Q: What does r²SCAN give for BaSr2MoN4 (Pmn21, No. 31) (remark: signs depend on the cell's orientation)?
A: The EO coefficient r33 is 6.58 pm/V, the EO coefficient r23 is -2.63 pm/V, the EO coefficient r13 is -2.06 pm/V, the EO coefficient r51 is -1.98 pm/V and the EO coefficient r42 is -1.86 pm/V.

Q: What does r²SCAN and r²SCAN+rVV10 give for ordered Mg0.125Cd0.875Te (F-43m, No. 216) (remark: signs depend on the cell's orientation)?
A: The EO coefficient r41 is -5.08 pm/V.

Task: estimate the r²SCAN and r²SCAN+rVV10 result for BaAsSe2 (C2, No. 5) (remark: signs depend on the cell's orientation).
Answer: EO coefficient r41 -2.14 pm/V, EO coefficient r22 -1.78 pm/V, EO coefficient r61 1.47 pm/V, EO coefficient r52 -1.41 pm/V, EO coefficient r43 1.15 pm/V and EO coefficient r32 -0.90 pm/V

Q: What does r²SCAN give for LaY15O24 (C2, No. 5) (remark: signs depend on the cell's orientation)?
A: The EO coefficient r41 is 0.03 pm/V and the EO coefficient r52 is -0.01 pm/V.

Q: What does r²SCAN give for Sr2VO3(PO4) (Cm, No. 8) (remark: signs depend on the cell's orientation)?
A: The EO coefficient r33 is -0.21 pm/V, the EO coefficient r42 is 0.19 pm/V, the EO coefficient r21 is 0.12 pm/V and the EO coefficient r23 is -0.03 pm/V.

Task: estimate the r²SCAN and r²SCAN+rVV10 result for BaAu2GeSe2S2 (C2, No. 5) (remark: signs depend on the cell's orientation).
Answer: EO coefficient r61 4.89 pm/V, EO coefficient r63 -4.20 pm/V, EO coefficient r43 -4.11 pm/V, EO coefficient r32 -1.83 pm/V, EO coefficient r22 1.69 pm/V and EO coefficient r52 -1.47 pm/V

Task: estimate the r²SCAN and r²SCAN+rVV10 result for ZnAl2Te3Se (P1, No. 1) (remark: signs depend on the cell's orientation).
Answer: EO coefficient r41 -2.94 pm/V, EO coefficient r52 -2.92 pm/V, EO coefficient r63 -2.82 pm/V, EO coefficient r51 0.56 pm/V, EO coefficient r23 -0.49 pm/V and EO coefficient r43 -0.49 pm/V

Q: What does r²SCAN give for CaMgNiH4 (P213, No. 198) (remark: signs depend on the cell's orientation)?
A: The EO coefficient r41 is -6.40 pm/V.

Task: estimate the r²SCAN result for YBiO2S (P3m1, No. 156) (remark: signs depend on the cell's orientation).
Answer: EO coefficient r13 -8.26 pm/V, EO coefficient r51 -6.22 pm/V, EO coefficient r22 -2.36 pm/V and EO coefficient r33 -2.18 pm/V

Task: estimate the r²SCAN and r²SCAN+rVV10 result for Cd2ZnTe3 (Cc, No. 9) (remark: signs depend on the cell's orientation).
Answer: EO coefficient r33 -5.63 pm/V, EO coefficient r11 4.03 pm/V, EO coefficient r21 -3.99 pm/V, EO coefficient r62 -3.98 pm/V, EO coefficient r23 2.86 pm/V and EO coefficient r42 2.84 pm/V

Task: estimate the r²SCAN result for InAlN2 (Pna21) (remark: signs depend on the cell's orientation).
Answer: EO coefficient r33 1.52 pm/V, EO coefficient r13 -1.04 pm/V, EO coefficient r51 -0.68 pm/V, EO coefficient r23 -0.55 pm/V and EO coefficient r42 -0.20 pm/V

Q: What does r²SCAN and r²SCAN+rVV10 give for NaSnN (P63mc, No. 186) (remark: signs depend on the cell's orientation)?
A: The EO coefficient r51 is 0.78 pm/V, the EO coefficient r33 is -0.12 pm/V and the EO coefficient r13 is 0.00 pm/V.

Q: What does r²SCAN give for K3La(AsO4)2 (P21, No. 4) (remark: signs depend on the cell's orientation)?
A: The EO coefficient r22 is 0.85 pm/V, the EO coefficient r12 is -0.46 pm/V, the EO coefficient r32 is 0.24 pm/V, the EO coefficient r52 is 0.22 pm/V, the EO coefficient r41 is 0.21 pm/V and the EO coefficient r43 is 0.12 pm/V.

Q: What does r²SCAN and r²SCAN+rVV10 give for indium(III) selenide (I41md, No. 109) (remark: signs depend on the cell's orientation)?
A: The EO coefficient r33 is -2.51 pm/V, the EO coefficient r51 is -0.63 pm/V and the EO coefficient r13 is 0.49 pm/V.

Q: What does r²SCAN give for Ca4O(PO4)2 (P21) (remark: signs depend on the cell's orientation)?
A: The EO coefficient r32 is 0.01 pm/V and the EO coefficient r52 is -0.01 pm/V.

Task: estimate the r²SCAN result for KLiBeF4 (P63, No. 173) (remark: signs depend on the cell's orientation).
Answer: EO coefficient r33 -0.66 pm/V, EO coefficient r41 0.21 pm/V, EO coefficient r13 0.17 pm/V and EO coefficient r51 0.08 pm/V

Q: What does r²SCAN and r²SCAN+rVV10 give for ZnGa2TeSe3 (P1, No. 1) (remark: signs depend on the cell's orientation)?
A: The EO coefficient r21 is -0.13 pm/V, the EO coefficient r13 is -0.10 pm/V, the EO coefficient r62 is -0.05 pm/V, the EO coefficient r12 is -0.02 pm/V, the EO coefficient r61 is 0.00 pm/V and the EO coefficient r22 is 0.00 pm/V.

Task: estimate the r²SCAN and r²SCAN+rVV10 result for ordered MgTe0.5Se0.5 (R3m, No. 160) (remark: signs depend on the cell's orientation).
Answer: EO coefficient r13 0.57 pm/V, EO coefficient r22 0.46 pm/V, EO coefficient r51 0.39 pm/V and EO coefficient r33 -0.35 pm/V

Q: What does r²SCAN and r²SCAN+rVV10 give for ordered Cd0.8Zn0.2Se (R3m, No. 160) (remark: signs depend on the cell's orientation)?
A: The EO coefficient r33 is -4.62 pm/V, the EO coefficient r22 is 2.86 pm/V, the EO coefficient r51 is 1.87 pm/V and the EO coefficient r13 is 1.69 pm/V.

Q: What does r²SCAN give for Ge3(PO4)F3 (P1, No. 1) (remark: signs depend on the cell's orientation)?
A: The EO coefficient r61 is 0.66 pm/V, the EO coefficient r41 is 0.48 pm/V, the EO coefficient r22 is -0.38 pm/V, the EO coefficient r32 is 0.14 pm/V, the EO coefficient r52 is -0.07 pm/V and the EO coefficient r53 is 0.05 pm/V.

Q: What does r²SCAN give for Cu2InAlSe3S (P1) (remark: signs depend on the cell's orientation)?
A: The EO coefficient r52 is -1.86 pm/V, the EO coefficient r63 is -1.80 pm/V, the EO coefficient r41 is -1.79 pm/V, the EO coefficient r23 is 1.56 pm/V, the EO coefficient r42 is 1.52 pm/V and the EO coefficient r51 is -1.08 pm/V.

Task: estimate the r²SCAN and r²SCAN+rVV10 result for Cd2SeS (I-42d) (remark: signs depend on the cell's orientation).
Answer: EO coefficient r41 3.52 pm/V and EO coefficient r63 3.50 pm/V

Task: estimate the r²SCAN result for Ga4SnS7 (Pc, No. 7) (remark: signs depend on the cell's orientation).
Answer: EO coefficient r33 -11.5 pm/V, EO coefficient r23 2.62 pm/V, EO coefficient r31 -2.50 pm/V, EO coefficient r51 2.44 pm/V, EO coefficient r11 1.71 pm/V and EO coefficient r13 1.35 pm/V

Q: What does r²SCAN give for CuAlTeS (Cc) (remark: signs depend on the cell's orientation)?
A: The EO coefficient r53 is 1.44 pm/V, the EO coefficient r42 is -1.10 pm/V, the EO coefficient r51 is 0.94 pm/V, the EO coefficient r31 is 0.84 pm/V, the EO coefficient r23 is -0.73 pm/V and the EO coefficient r62 is 0.69 pm/V.